DFT results

| compound | symmetry | theory | remark | energy of mixing from CoGaGe and NiGaGe in the P4/nmm structure [meV/atom] | Poisson's ratio (Hill average) | longitudinal speed of sound in a polycrystal [km/s] | transverse speed of sound in a polycrystal [km/s] | elastic Debye temperature [K] |
|---|---|---|---|---|---|---|---|---|
| Co₃NiGa₄Ge₄ | I-42m | GGA-PBEsol | not the ground state | 5.069 | 0.278 | 5.312 | 2.946 | 405.1 |